First-principles data

## α-quartz SiO2(10-10) carrying 7.6 nm⁻² of vicinal silanols, N atom (in C5H16NSi, which has no bond to the surface; bonded to H, 2 C and Si; donating an H bond to O) of reacted SiMe3(NMe2) (turned into C5H16NSi (with H from the slab, with no bond to the surface)), adsorbed at a surface density of 0.76 × 10¹⁴ per cm²
r2SCAN+rVV10 results
remark: other products may be lower
interatomic distance between bonded N and H atoms: 1.13 Å
interatomic distance between bonded N and C atoms: 1.48 Å
interatomic distance between bonded N and Si atoms: 1.83 Å
hydrogen-bond distance from the donated H to the O acceptor: 1.39 Å
z coordinate relative to the highest non-hydrogen atom of the slab without adsorbate: 2.0 Å

## am-Al2O3 with a surface OH concentration of 7.2 per nm², N atom (bonded to 2 H and C, and to Al of the surface) of intact adsorbed EtNH2, adsorbed at a surface density of 0.90 × 10¹⁴ per cm²
r2SCAN+rVV10 results
remark: one small patch, and a learned potential made the glass; the surface is metastable, as it has a lower form
interatomic distance between bonded N and H atoms: 1.02 Å
interatomic distance between bonded N and C atoms: 1.49 Å
bond length between adsorbate N and surface Al: 2.03 Å
z coordinate relative to the highest non-hydrogen atom of the slab without adsorbate: 0.0 Å

## Ru(0001)-(1×1)-H with H in all fcc hollows, N atom (in C12H31MoN4, which has no bond to the surface; bonded to H, 2 C and Mo) of reacted Mo(NtBu)2(NMe2)2 (turned into C12H31MoN4 (with H from the slab, with no bond to the surface)), adsorbed at a surface density of 0.63 × 10¹⁴ per cm²
r2SCAN+rVV10 results
remark: other products may be lower
interatomic distance between bonded N and H atoms: 1.04 Å
interatomic distance between bonded N and C atoms: 1.48 Å
interatomic distance between bonded N and Mo atoms: 2.18 Å
z coordinate relative to the highest non-hydrogen atom of the slab without adsorbate: 3.4 Å

## bare TiN(100), N atom (in H3N2; bonded to 2 H and N, and to Ti of the surface) of the adsorbed product of the step N2H4 → NHNH2* + H* (N2H4 dissociates at a bond to H), coverage 0.86 per nm²
r2SCAN+rVV10 results
remark: the program warned about the relaxation's electronic state; the product may have lower forms
interatomic distance between bonded N and H atoms: 1.02 Å
N–N bond length: 1.45 Å
bond length between adsorbate N and surface Ti: 2.32 Å
z coordinate relative to the highest non-hydrogen atom of the slab without adsorbate: 2.1 Å

## β-phase Ga2O3 (010) facet with a hydroxyl layer of 5.8 terminally bound and 5.8 bridge-bonded OH per nm², N atom (in C11H25HfN3; bonded to H, 2 C and Hf; donating an H bond to O) of reacted HfCp(NMe2)3 (turned into C11H25HfN3 (with H2 from the slab, on O)), adsorbed at a surface density of 0.73 × 10¹⁴ per cm²
r2SCAN+rVV10 results
remark: other products may be lower
interatomic distance between bonded N and H atoms: 1.03 Å
interatomic distance between bonded N and C atoms: 1.48 Å
interatomic distance between bonded N and Hf atoms: 2.38 Å
hydrogen-bond distance from the donated H to the O acceptor: 2.00 Å
z coordinate relative to the highest non-hydrogen atom of the slab without adsorbate: 1.0 Å

## AlN(10-10), with one NH2 on each top Al and one H on each top N, surface N atom (bonded to 2 H and Al, and to Al of the adsorbate; donating 2 H bonds to N; level with the adsorbate-free surface's top heavy atom) beside the adsorbed product of the step N-AlEt2* + N2H4 → N-AlEt(NHNH2)* + C2H6 (earlier: AlEt3 monomer binds at N-H and loses Et as C2H6), coverage 1.08 per nm²
r2SCAN+rVV10 results
remark: the product may have lower forms
interatomic distance between bonded N and H atoms: 1.02 Å
interatomic distance between bonded N and Al atoms: 1.88 Å
d(N–Al_ads): 1.94 Å
shortest H···acceptor distance for H-bonds donated to N: 2.17 Å